DFT results

GeSi2C2Sn [Cm] | GGA-PBEsol | cell length a: 5.859 angstrom | unit cell dimension b: 11.43 angstrom | c lattice constant: 3.111 angstrom
ordered Sr0.625Ca0.375 [I4/mmm], Zr replacing Ca (next to 2 Ca and 10 Sr), 1 in every 12 substituted | GGA-PBE | cell length a: 8.236 angstrom | c lattice constant: 11.44 angstrom | average of the 12 shortest interatomic distances from the doping site: 3.947 angstrom | change in cell volume per atom: -2.550 %
ScVC2 [R-3m], Ti replacing Sc, 25% Ti-doped | GGA-PBE | cell length a: 3.055 angstrom | c lattice constant: 15.23 angstrom | average of the 6 shortest interatomic distances from the doping site: 2.208 angstrom | change in cell volume per atom: -2.500 %
PtAu [P-6m2], Li replacing Au, 1 in every 18 substituted | GGA-PBEsol | cell length a: 2.772 angstrom | c lattice constant: 4.769 angstrom | average of the 12 shortest interatomic distances from the doping site: 2.786 angstrom | change in cell volume per atom: -0.845 %
cubic cadmium telluride, In replacing Cd, 1 in every 16 substituted | r²SCAN | cell length a: 6.585 angstrom | average of the 4 shortest interatomic distances from the doping site: 2.956 angstrom | change in cell volume per atom: 1.258 %
rock-salt scandium nitride | r²SCAN | cell length a: 4.498 angstrom | mass density: 4.303 g/cm³ | avg. NN distance rNN: 2.249 angstrom | average distance d_avg from Sc to the 6 nearest atoms: 2.249 angstrom [observed: a = 4.496 Å (NaCl type, 298 K), density = 4.21 g/cm³ (cubic, theoretical density)]
ordered Mg0.25Zn0.75Te [P-43m] | GGA-PBE | cell length a: 6.265 angstrom
Bi2Sb2Se3S3 [Cm] | PBE+D3(BJ) | cell length a: 18.66 angstrom | unit cell dimension b: 4.013 angstrom | c lattice constant: 6.952 angstrom | mass density: 6.393 g/cm³ | avg. NN distance rNN: 2.798 angstrom | lattice parameter β (conventional cell): 97.15 deg